| crystal | functional | shortest N-N distance [Å] | shortest N-Ti distance [Å] | shortest Ti-Ti distance [Å] |
|---|---|---|---|---|
| Σ67 (337)[1-10] symmetric tilt grain boundary in rock-salt TiN | r²SCAN | 2.43 | 1.90 | 2.79 |